Simulation summary

Task: estimate the r2SCAN meta-GGA result for a (3 1 0)-oriented surface of tetragonal Cu4Li [I4/m].
Answer: surface energy 1.4 J/m2

Q: What does r2SCAN+rVV10 give for AlF3(11-20) on a tetragonal BaTiO3(110) substrate?
A: The work of separation is 1.45 J/m2, the shortest distance across the interface is 1.82 angstrom and the interface dipole is 3.29 eV.

Q: What does r2SCAN+rVV10 with HSE06 band edges give for Bi4Se3(0001) on a Ca2SnO4(010) substrate (remark: this method failed a lab check: a barrier's change between two metals on one substrate)?
A: The Φ_Bn is 1.66 eV and the Φ_Bp is 2.82 eV.

Q: What does r2SCAN meta-GGA give for Y3Ag on amorphous SiO2 (remark: a learned potential made the glass)?
A: The metal gate effective work function is 3.29 eV and the Φ_m,vac (separated metal slab) is 2.94 eV.

Q: What does r2SCAN+rVV10 give for MgO(100) on a NaF(100) substrate?
A: The work of separation is 0.296 J/m2, the shortest distance across the interface is 2.53 angstrom and the interface dipole is 0.563 eV.

Task: estimate the r2SCAN+rVV10 result for the 2D heterostructure HfSSe/MoxW1−xTe2 (x = 0.75).
Answer: interlayer adhesion energy 15.7 meV Å⁻², d_int 3.67 angstrom and interface dipole 0.138 eV

Task: estimate the r2SCAN+rVV10 with HSE06 band edges result for Pt(111) on a ThS2(001) substrate (remark: this method failed a lab check: a barrier's change between two metals on one substrate).
Answer: Φ_Bn 0.675 eV and Φ_Bp 0.973 eV

Task: estimate the r2SCAN+rVV10 result for Pnma BaBr2(001) on P63/mmc WS2(0001), fit 2.
Answer: work of separation 0.261 J/m2, shortest distance across the interface 3.25 angstrom and interface dipole 0.267 eV